Calculations on Y3Zn4Si2 [No. 12] with DFT (r2SCAN) yield a width of the energy range where the principal components of Re ε differ in sign of 0.00 eV and an interband ε_2 averaged over 800–2500 nm of 25.
Calculations on HgRuBr2F4 [No. 12] with r²SCAN+rVV10 shifted to the HSE06 gap yield a calculated E_onset − E_g of 0.06 eV, a photon energy at which the direct absorption coefficient reaches 10 μm⁻¹ of 3.14 eV, a direct absorption coefficient at 589 nm of 0.00 per μm and a η_max of an ideal 0.5 μm thick solar cell (direct transitions only) of 7.6 %.
With DFT (r2SCAN), we obtain for SrNbO3 [Pnma] a mean Bader effective charge Q_B of Sr of 1.62 e, a mean Bader effective charge Q_B of Nb of 2.48 e and a mean Bader effective charge Q_B of O of -1.37 e.
Calculations on C22H26CdN8O6 [P-1] with r²SCAN+rVV10 yield an average volume per atom of 9.0 A^3/atom.
Calculations on Sr2CoIrO6 [No. 2] with r²SCAN+U yield a 24 component of the elastic stiffness tensor in Voigt notation of -7.1 GPa, a 25 component of the elastic stiffness tensor in Voigt notation of -13.0 GPa, a 26 component of the elastic stiffness tensor in Voigt notation of 19.5 GPa, a 34 component of the elastic stiffness tensor in Voigt notation of 4.5 GPa, a 35 component of the elastic stiffness tensor in Voigt notation of 0.2 GPa and a 36 component of the elastic stiffness tensor in Voigt notation of -7.3 GPa.
With DFT (r2SCAN), we obtain for Na3DyEr2S6 [C2/m] a DOS effective mass m_d* of the conduction band of 1.4 m_0, an electron effective density of states (Nc) at 300 K of 4.1e+19 cm⁻³, a ΔE to next CB of 0.44 eV, a hole mass of 0.97 m_0, an effective hole mass for density of states calculations of 1.9 m_0 and a N_v at 300 K of 6.6e+19 cm⁻³.
With DFT (r2SCAN), we obtain for Ag6AlF12 [No. 148] a density of states at the Fermi level of 0.21 per eV per atom.
Calculations on ZrAgZn17 [R3m] with DFT (r2SCAN) yield a mean Bader effective charge Q_B of Zr of 1.44 e, a mean Bader effective charge Q_B of Ag of -0.20 e and a mean Bader effective charge Q_B of Zn of -0.07 e.
Calculations on calcium tellurate (CaTeO4) [No. 13] with DFT (r2SCAN) yield a pressure coefficient of the band gap dE_g/dP of 38.5 meV/GPa, a calculated band-gap deformation potential dE_g/d ln V of -4.07 eV, a calculated hydrostatic deformation potential of the lowest direct gap (dE/d ln V) of -4.07 eV and a bulk modulus B of 106 GPa.
With DFT (r2SCAN), we obtain for Ca2Zn2Ga [No. 12] a 44 component of the elastic stiffness tensor in Voigt notation of 34.0 GPa, a 55 component of the elastic stiffness tensor in Voigt notation of 22.5 GPa, a 66 component of the elastic stiffness tensor in Voigt notation of 30.2 GPa, a 15 component of the elastic stiffness tensor in Voigt notation of 0.7 GPa, a 25 component of the elastic stiffness tensor in Voigt notation of 1.4 GPa and a 35 component of the elastic stiffness tensor in Voigt notation of 2.5 GPa.
With hybrid DFT (HSE06), we obtain for Y12Si5S28 [P1] a calculated electronic band gap of 2.68 eV. Experimentally, Y6Si2.5S14 (alloy, hexagonal, P63) has a band gap of 2.4 eV.
With r²SCAN+U, we obtain for K3Ni2AsO6 [No. 12] a DOS effective mass m_d* of the conduction band of 0.46 m_0, an electron effective density of states (Nc) at 300 K of 7.9e+18 cm⁻³, a splitting between the lowest CB and the next like-spin CB of 0.69 eV, a hole mass of 12 m_0, an effective hole mass for density of states calculations of 12 m_0 and a N_v at 300 K of 1.1e+21 cm⁻³.
With DFT (r2SCAN), we obtain for ordered Ta0.5Nb0.5Al3 [No. 123] a CIE L* of 78, a CIE 1976 a* coordinate of 2, a CIE b* of -2 and a chroma C* of 3.
Calculations on La4Pd2Cu5 [No. 10] with DFT (r2SCAN) yield a density of states at the Fermi level of 0.63 per eV per atom.
With r²SCAN+rVV10, we obtain for BaMgTe2 [Pnma] a Ba 5p electron count per atom (filled states) of 6.0, an occupied Ba 5p band center relative to the valence band maximum of -13.19 eV, a Te 5s electron count per atom (filled states) of 1.9, an occupied Te 5s band center relative to the valence band maximum of -10.28 eV, a Te 5p electron count per atom (filled states) of 5.4 and an occupied Te 5p band center relative to the valence band maximum of -1.87 eV.
Calculations on Ni(BF4)2 [C2/c] with r²SCAN+U+rVV10 yield a mean Bader effective charge Q_B of Ni of 1.53 e, a mean Bader effective charge Q_B of B of 2.52 e and a mean Bader effective charge Q_B of F of -0.82 e.